Formula	Functional	Remark	Shortest adsorbate-to-substrate Si–Ti bond distance [angstrom]	Shortest silicon-silicon bond from adsorbate to surface [angstrom]	Shortest adsorbate-to-substrate H–Si bond distance [angstrom]	Shortest adsorbate-to-substrate H–Ti bond distance [angstrom]	Longest Si-H bond length in the adsorbate [angstrom]	Si-Si bond length of the adsorbed species [angstrom]
Si₂H₆ adsorbed on the Si-terminated C54 TiSi₂(111) surface	rev-vdW-DF2	some starts fell apart, so it may be short-lived	2.79	2.91	1.81	1.85	1.81	2.36